Simulation summary

Crystal & Space group & System & Theory & γ_surf [J m⁻²] \\
\hline
ZrFe4Si2 & P42/mnm & (001) surface, 9.2 Å film & PET-OMat-S (machine-learned potential) & 2.54 \\
Ta2Ru & I4/mmm, tetragonal & (001) surface, 19.3 Å film & PET-MAD-S 1.6 (machine-learned potential) & 4.00 \\